orthorhombic NbVMo2Se6Te2 [Imm2]; optB88-vdW (remark: doubtful: it includes the strain energy of another functional's geometry); energy of mixing ΔE_mix (reference states: NbMoSe3Te and VMoSe3Te, both in space group Imm2) -0.919 meV/atom